Calculated properties

At the r2SCAN+U level, Cr(BF4)F [No. 15] shows a spin splitting between the valence band edges of 4.81 eV and an energy separation between the spin-up and spin-down conduction band minima of 1.61 eV. At the DFT-HSE06 level, CaGa2As2O7 [R32] shows a calculated bandgap of 5.3 eV. According to r2SCAN+rVV10 shifted to the HSE06 gap, Na2Pb3USe6 [No. 12] has a calculated excess of the optical onset over the energy gap of 0.19 eV, an energy at which direct absorption first reaches 10 per micrometre of 3.09 eV, a linear absorption coefficient (direct transitions, 589 nm) of 0.00 per μm and a photovoltaic efficiency limit of a 0.5 μm film from direct optical transitions of 11.6 %. At the r2SCAN+U shifted to the HSE06 gap level, K3CeSb2O6 [No. 164] shows a static index of refraction (electronic only) of 1.80, an ion-clamped dielectric constant of 3.26, a 589 nm refractive index of 1.84, a long-wavelength refractive-index anisotropy of 0.064, a birefringence Δn at 589 nm of 0.076 and an energy at which direct absorption first reaches 1 per micrometre of 5.14 eV. According to DFT-r2SCAN, V2MoFe [No. 225] has an atomic volume of 13 A^3/atom. According to DFT-r2SCAN, La2Pt4CuAs3 [P-4m2] has a La 5d PDOS at EF (states/eV/La atom) of 0.51, a La 4f PDOS at EF (states/eV/La atom) of 0.095, a Pt 5d PDOS at EF (states/eV/Pt atom) of 0.33, a Cu 3d PDOS at EF (states/eV/Cu atom) of 0.12, an As 4s PDOS at EF (states/eV/As atom) of 0.049 and an As 4p PDOS at EF (states/eV/As atom) of 0.33. According to DFT-r2SCAN, La8O5N3 [No. 166] has a wavelength of the dip in reflectivity of 490 nm and a dip reflectance of 2 %. At the r2SCAN + SOC level, CHCl3 [No. 62] shows a valence-band spin-splitting energy of 0.00 meV, a valence-band spin-splitting coefficient α of 0.00 eV Å, a conduction-electron spin splitting of 0.00 meV and a spin-splitting coefficient αCB of 0.00 eV Å. At the DFT-HSE06 level, KNi2O4 [No. 2] shows a calculated direct gap Eg^dir of 2.27 eV. At the DFT-r2SCAN level, Mn3Pd3Au2 [Cmmm] shows a C11 of 197 GPa, a C12 of 127 GPa, a C13 of 115 GPa, a C22 of 198 GPa, a C23 of 114 GPa and a C33 of 188 GPa. According to r2SCAN+rVV10, Y8SbP3Te4 [No. 166] has a plasma frequency ωp of 3.26 eV, an RMS Fermi velocity of 5.78 ×10⁵ m/s, a ρ·λ of 27.8 ×10⁻¹⁶ Ω m², a minimum plasma energy ħω_p of 2.41 eV, a Drude plasma energy (maximum over directions) of 3.61 eV and a resistivity scaling figure of merit ρλ for the best axis of 22.8 ×10⁻¹⁶ Ω m². At the r2SCAN+rVV10 level, ThSe2Cl2 [No. 12] shows a band gap pressure coefficient of -208 meV/GPa, a calculated dE_g/d ln V of 3.85 eV, a calculated slope of the minimum direct gap vs. ln(V/V0) of 3.49 eV and a B of 18.5 GPa. At the r2SCAN+U level, CuCo3(PO4)4 [No. 6] shows a mean Cu Bader volume of 9.5 Å3, a mean Co Bader volume of 8.0 Å3, a mean P Bader volume of 2.8 Å3 and a mean O Bader volume of 14.3 Å3. At the DFT-r2SCAN level, BaCaP4O12 [No. 14] shows a hole eff. mass (b direction) of 16 mₑ. At the DFT-r2SCAN level, V2MoMnB4 [No. 25] shows a C11 of 590 GPa, a C12 of 142 GPa, a C13 of 112 GPa, a C22 of 495 GPa, a C23 of 135 GPa and a C33 of 547 GPa. According to DFT-r2SCAN, Ca3Ga2As4 [C2/c] has an electric field gradient (EFG) Vzz at gallium nuclei of 1.84 ×10²¹ V/m², an asymmetry parameter η of the Ga EFG tensor of 0.82, an absolute value of the nuclear quadrupole coupling constant of gallium of 7.63 MHz and a Ga NQR frequency ν_NQR (highest line) of 4.22 MHz. At the DFT-r2SCAN level, Li2YbTaF8 [No. 82] shows a spontaneous magnetization of 0.085 T and a spin polarization of the density of states at the Fermi level of 100 %. At the DFT-r2SCAN level, CaZnPb [No. 194] shows a real part of the dielectric function at 633 nm of 5.9 and an imaginary part of the dielectric function at 633 nm of 39. According to r2SCAN shifted to the HSE06 gap, Ca2CoH5 [No. 107] has a calculated excess of the optical onset over the energy gap of 0.23 eV, an energy at which direct absorption first reaches 10 per micrometre of 1.59 eV, a linear absorption coefficient (direct transitions, 589 nm) of 22 per μm and a photovoltaic efficiency limit of a 0.5 μm film from direct optical transitions of 26.0 %. According to DFT-r2SCAN, Ca2FeB10 [No. 55] has a max. atomic-sphere spin moment ms of 1.92 μB and a ΔE (lowest non-altermagnetic order minus lowest altermagnetic order) of -23 meV per magnetic atom. According to DFT-r2SCAN, MnPd3Au [C2/c] has a heat of formation of -0.3 eV/atom. According to DFT-r2SCAN, Cs2KGa9 [No. 119] has an energy above the convex hull of 0.0 meV per atom, a cohesive energy per atom of 2.54 eV/atom and a ρ of 5.11 g/cm³. According to DFT-r2SCAN, HfTiO4 [No. 109] has an E(VB) − E(VB−1) of 0.42 eV. At the DFT-r2SCAN level, SrTcO3 [No. 221] shows a heat of formation of -2.4 eV/atom.